First-principles data

We ran WC on a S_I center (5-fold site) in Ba4PoI4 in C2/m, No. 12 (1 in 12) (remark: doubtful: it includes the strain energy of another functional's geometry) and found that its energy of substitution is -1.45 eV.
We ran vdW-DF-C09 on a Cl_P center in Y6SbP2Se3 in P-1, No. 2 (1 in 6) (remark: doubtful: it includes the strain energy of another functional's geometry) and found that its energy of substitution is 0.61 eV.
When Se substituting for S in Cs3KS2 in P-4m2 (1 in 8) is calculated with HSE06, the energy of substitution is -0.19 eV.
When an Au_Zr center in AlB2-type ZrB2 in P6/mmm, No. 191 (1 in 8) is calculated with LDA (remark: doubtful: it includes the strain energy of another functional's geometry), the energy of substitution is 6.47 eV.
When a Cu_Al center (site 1 of 2) in D022 TiAl3 (1 in 27) is calculated with r²SCAN, the energy of substitution is 1.14 eV.
When a Se_P center (6-fold site) in KZn4P3 (potassium zinc phosphide) in R-3m, No. 166 (1 in 12) is calculated with MACE-MPA-0 (machine-learned potential), the energy of substitution is -0.42 eV.
We ran PBEsol on a Sn_Al center (site 3 of 4) in Al4Hf2ZrC6 (aluminum hafnium zirconium carbide) in R3m, No. 160 (1 in 16) and found that its energy of substitution is 1.89 eV.
When a Co_Mn center in TaMnB4 (tantalum manganese boride) in P6/mmm, No. 191 (1 in 8) is calculated with PET-OMat-S (machine-learned potential), the energy of substitution is 1.07 eV.